Computed values

At the r2SCAN meta-GGA level, Ca2LaPt9 (space group R-3m) shows a mean interband ε2 from 800 to 2500 nm of 45.

According to r2SCAN meta-GGA, Ir$_{2}$MnGa (space group Fm$\bar{3}$m, #225) has a largest spin moment within a sphere of 3.78 μB.

According to r2SCAN meta-GGA, NaMg$_{2}$NpO$_{6}$ (space group R3, #146) has a r2SCAN gap without the coupling of 1.40 eV.

According to r2SCAN+rVV10, BaLaCuTeS$_{2}$ (space group Cmcm, #63) has a calculated least direct gap with spin-orbit coupling of 1.19 eV.

According to r2SCAN+rVV10, Sb-121 Moessbauer spectrometry of Fr$_{2}$KInSb$_{2}$ (space group Ibam, #72) has an isomer shift against InSb (Sb) of 0.38 mm/s, a quadrupole coupling (Sb) of 11.19 mm/s, a field gradient Vzz (Sb) of -25.5 ×10²¹ V/m² and a field gradient's asymmetry (Sb) of 0.16.

At the r2SCAN meta-GGA level, Pd$_{5}$AuP (space group P4/mmm, #123) shows an electrons per atom (filled shells, Pd 4d) of 9.3, a band centre from the Fermi level (filled shells, Pd 4d) of -2.82 eV, an electrons per atom (filled shells, Au 5d) of 9.7, a band centre from the Fermi level (filled shells, Au 5d) of -3.98 eV, an electrons per atom (filled shells, P 3p) of 3.3 and a band centre from the Fermi level (filled shells, P 3p) of -5.61 eV.

According to r2SCAN+rVV10, NaErCl4 (space group P2/c) has a formation energy of -2.5 eV/atom.

At the HSE06 hybrid DFT level, GaSbS (space group Cmc2$_{1}$, #36) shows a calculated band gap of 0.0 eV.

At the HSE06 hybrid DFT level, Zn2FeNpO6 (space group P-1) shows a calculated band gap of 1.8 eV.

At the r2SCAN meta-GGA level, LaNi$_{2}$Au$_{3}$ (space group P6/mmm, #191) shows a states at the Fermi level per eV per atom of its element (La 5d) of 0.44, a states at the Fermi level per eV per atom of its element (La 4f) of 0.048, a states at the Fermi level per eV per atom of its element (Ni 3d) of 0.27 and a states at the Fermi level per eV per atom of its element (Au 5d) of 0.062.

At the r2SCAN meta-GGA level, TaFe$_{2}$ (space group P6$_{3}$/mmc, #194) shows a permittivity at 633 nm (ε1) of 5.1 and a permittivity at 633 nm (ε2) of 33.

At the r2SCAN meta-GGA level, KC$_{4}$O$_{2}$F$_{2}$ (space group P2/c, #13) shows an electron density of states mass of 2.5 m_e, an effective density of conduction states at 300 K of 9.7e+19 per cm³, a distance to the next conduction band of 0.04 eV, a hole mass of 20 m_e, a hole density of states mass of 16 m_e and an effective density of valence states at 300 K of 1.6e+21 per cm³.